| formula | symmetry | system | theory | remark | result | experiment |
|---|---|---|---|---|---|---|
| AgAl | No. 59 | point defect V_{Ag} (q = 0), 32-atom supercell at -1.2% equibiaxial strain parallel to (010), Ag-rich growth conditions | r²SCAN | doubtful: it includes the strain energy of another functional's geometry | defect formation enthalpy ΔHf 0.81 eV | - |
| BiSb5Se3Te6 | Cm | - | r2SCAN+D4 | - | computed maximum gap around the Fermi energy 0.259 eV; computed energy gap between occupied and unoccupied states 0.259 eV | - |
| ordered Cd0.2Zn0.8Te0.3S0.3Se0.4 | No. 6 | - | GGA-PBEsol | doubtful: it includes the strain energy of another functional's geometry | E_f -0.53 eV/atom | - |
| K2WBr5Cl | No. 107 | - | GGA-PBEsol | doubtful: it includes the strain energy of another functional's geometry | E_f -1.17 eV/atom | - |
| ordered Hf0.8Zr0.2C(1 0 0) surface | No. 12 | t_film = 18.9 Å | GGA-PBEsol | - | work function 3.86 eV | - |
| MnFe(1 1 0) surface | No. 221 | t_film = 9.7 Å | LDA | doubtful | mean distance to the closest neighbouring atom 2.325 Å; distance between the top and bottom atomic planes of the slab 8.079 Å; smallest interatomic separation 2.244 Å | - |
| ordered PtPdGe0.5Si0.5 | No. 47 | - | r²SCAN | - | unit-cell parameter a 3.933 Å; unit-cell parameter b 3.986 Å; lattice constant c 6.122 Å | - |
| ordered Na0.5Li1.5S | No. 227 | point defect S_{i} (q = 0), 24-atom supercell | r²SCAN | - | net spin magnetization integrated over the cell 2 μ_B; largest single-site spin moment (m_max) 0.398 μ_B | - |
| Ag3Zn3Sn2 | Pmm2 | Cd substituting for Sn (site 2 of 2), 1 in 8 | r²SCAN | - | unit-cell parameter a 4.453 Å; unit-cell parameter b 5.984 Å; lattice constant c 5.573 Å; doped-site bond distance d_avg, averaged over the 12 nearest neighbours 2.978 Å; ΔV_atom/V_atom -0.509 % | - |
| cubic diamond (C) | - | - | HSE | - | computed band gap Eg 5.53 eV | band gap 5.47 eV (diamond, 300 K) |
| Ga2Al3As3Sb2 | P1 | neutral Al-on-Sb antisite (next to 3 Al and 1 Ga), 30-atom cell, from the pure elements | GGA-PBE | doubtful: it includes the strain energy of another functional's geometry | defect formation enthalpy ΔHf 1.76 eV | - |
| ordered AlSe0.5S0.5 | No. 160 | 2D sheet, layer count 3 | PBE+D3(BJ) | doubtful | electron affinity (EA) 4.06 eV | - |
| CuMgS2 | No. 12 | - | RPBE | - | DOS within ~0.2 eV of EF 0.429 states/eV per atom; mean Fermi speed 4.433 10⁵ m/s | - |
| CSi3(11-20) surface | No. 156 | t_film = 8.4 Å | GGA-PBEsol | - | ionization potential (IP) 4.65 eV | - |
| LiCoAs | P4/nmm | (001) surface, 12.1 Å film | r²SCAN | - | DOS within ~0.2 eV of EF 0.745 states/eV per atom | - |
| ordered Cd0.5Mg0.5Cl2 | No. 12 | 2D sheet, layer count 3 | PBE0 | - | computed minimum direct energy gap 6.190 eV | - |
| Fe | - | (111) film, about 10 Å thick, with Ru for the outermost Fe | GGA-PBEsol | doubtful | net magnetization 0.22 μ_B/atom | - |
| GaInN2 | R-3m | - | GGA-PBE | - | unit-cell parameter a 3.177 Å; lattice constant c 15.64 Å; ρ 7.745 g/cm^3; mean distance to the closest neighbouring atom 2.217 Å; mean bond length at the In site for 6-fold coordination 2.323 Å | - |
| SnSeO4 | Pnma | Bi substituting for Sn, 1 in 4 | rSCAN | - | computed maximum gap around the Fermi energy 1.389 eV; computed energy gap between occupied and unoccupied states 0.000 eV | - |
| TlBiCl4(0 1 0) surface | No. 65 | t_film = 10.1 Å | GGA-PBEsol | - | mean distance to the closest neighbouring atom 2.771 Å; distance between the top and bottom atomic planes of the slab 9.015 Å; smallest interatomic separation 2.675 Å | - |
| Zr4CN3 | Pm-3m | - | MACE-MPA-0 (machine-learned potential) | - | bulk modulus B0 246 GPa | - |
| ordered RuGe0.5Si0.5(1 0 0) surface | No. 4 | t_film = 9.5 Å | vdW-DF-cx | - | work function 4.59 eV | - |
| MgIn5 | No. 189 | - | r²SCAN | doubtful: it includes the strain energy of another functional's geometry | E_f 0.00 eV/atom | - |
| W2B | No. 140 | -2% biaxial strain in the (001) plane | WC | - | DOS within ~0.4 eV of EF 0.544 states/eV per atom | - |